Simulation summary

Q: What does HISS give for the Os_Si defect in β-silicon nitride in P63/m, no. 176 (N↑ − N↓ equivalent to 0 μB at q = -2 and 1 μB at q = -3) (remark: one charge is never the lowest (negative U); the spin is unsure; such values missed their lab check)?
A: The emission width at 0 K (electron capture at charge -2) is 0.50 eV and the emission width at 0 K (hole capture at charge -3) is 0.58 eV.

Q: What does HISS give for the Au_i defect in baddeleyite-type hafnia (N↑ − N↓ equivalent to 0 μB at q = +1 and 1 μB at q = 0) (remark: one charge is never the lowest (negative U); the host also self-traps holes; such values missed their lab check)?
A: The emission width at 0 K (hole capture at charge 0) is 0.53 eV.

Q: What does DD-r2SCAN give for interstitial Fe in 4H-SiC in P63mc (net spin 2 μB at charge +2 and 3 μB at charge +1, in a metastable form at charge +2) (remark: a lower electronic state was found; such values missed their lab check)?
A: The emission width at 0 K (electron capture at charge +2) is 0.39 eV.

Q: What does HSE06 give for the W_i defect in GaN (gallium(III) nitride) (N↑ − N↓ equivalent to 1 μB at q = +3 and 2 μB at q = +2, higher-lying local minimum at q = +2) (remark: such values missed their lab check)?
A: The emission width at 0 K (electron capture at charge +3) is 0.31 eV and the emission width at 0 K (hole capture at charge +2) is 0.36 eV.

Q: What does HISS give for the H_i–Sb_Si pair in Si (silicon) (N↑ − N↓ equivalent to 0 μB at q = +2 and 1 μB at q = +1) (remark: one charge is never the lowest (negative U); the pair isn't bound at some charges; such values missed their lab check)?
A: The emission width at 0 K (electron capture at charge +2) is 0.11 eV and the emission width at 0 K (hole capture at charge +1) is 0.11 eV.

Q: What does r²SCAN give for the Hg_Ga defect in monoclinic gallium(III) oxide (6-fold O-coordinated Ga site, mean distance 2.00 Å, total magnetic moment 1 μB for q = 0 and 0 μB for q = -1) (remark: such values missed their lab check)?
A: The emission width at 0 K (electron capture at charge 0) is 0.47 eV.

Task: estimate the DD-r2SCAN result for the Ir_i defect in alpha-quartz silicon dioxide in P3221, no. 154 (N↑ − N↓ equivalent to 1 μB at q = 0 and 0 μB at q = -1) (remark: such values missed their lab check).
Answer: emission width at 0 K (electron capture at charge 0) 0.52 eV and emission width at 0 K (hole capture at charge -1) 0.54 eV

Q: What does HSE06 give for the Ir_i defect in sapphire (aluminum oxide) (N↑ − N↓ equivalent to 0 μB at q = +3 and 1 μB at q = +2, higher-lying local minimum at q = +3) (remark: the same atoms are lower as another defect; such values missed their lab check)?
A: The emission width at 0 K (electron capture at charge +3) is 0.79 eV and the emission width at 0 K (hole capture at charge +2) is 0.84 eV.